First-principles data

[DFT-r2SCAN] tetragonal PbTiO3 in P4mm, +3% biaxial strain in the (100) plane: D_calc = 7.321 g/cm^3, mean NN distance = 1.980 Å, shortest bond length from O to its first coordination sphere = 1.730 Å, maximum distance from O to its first-shell neighbors = 2.032 Å, εzz (z normal to the (100) plane) = -2.162 %; vs observed: unstrained PbTiO3 (P4mm): density = 7.9 g/cm³ (single crystal)